Simulation summary

Calculations on neutral Rh on the Al site (site 1 of 3) in Rh6CuAl5 (space group C2/m, monoclinic) (36 atoms/cell) with hybrid DFT (HSE06) yield a near-Fermi-level density of states (DOS, window half-width ≈ 0.4 eV) of 0.238 states/eV per atom.
Calculations on a neutral Hg vacancy defect (site 1 of 3) in Cd2Hg3STe4 (space group Cm, monoclinic) (30 atoms/cell) with WC yield a computed energy separation between the highest filled and lowest empty states of 0.000 eV.
With DFT (r2SCAN), we obtain for a (010) slab of Hf2Zr2NbN5 (space group Imm2, orthorhombic) (thickness t = 4.5 Å) a vacuum work function of 2.8 eV.
With EAM (force field), we obtain for Co2Pt2Ni7 (space group C2/m, monoclinic) (remark: without LO-TO splitting) a highest phonon wavenumber at q = 0 (without LO–TO splitting) of 300 1/cm.
Calculations on a Ti substitutional on Hf in Be17Hf2 (space group R-3m, rhombohedral) (substituted fraction x = 1/4) with DFT (PBEsol) yield an energy of substitution of 0.4 eV.
With DFT (LDA), we obtain for RuRh4 (space group C2/m, monoclinic) a near-Fermi-level density of states (DOS, window half-width ≈ 0.4 eV) of 1.228 states/eV per atom.
Experiment gives HfS2 (P-3m1) a = 3.623 Å and a density of 6.03 g/cm³. With r²SCAN+D3(BJ), we obtain for CdI2-type HfS2 a unit-cell edge length a of 3.629 angstrom, a c-axis length of 5.878 angstrom, a mass density of 6.008 g/cc, an average nearest-neighbor distance ⟨dNN⟩ of 2.540 angstrom and an average distance from S to its 3 nearest neighbors of 2.540 angstrom.
Calculations on N substituting for O (site 2 of 7) in BaCdP2O7 (space group P-1) (1 in 28) with DFT (PBEsol) yield a net spin magnetic moment per cell of 1 μB and a maximum local spin moment of 0.447 μB.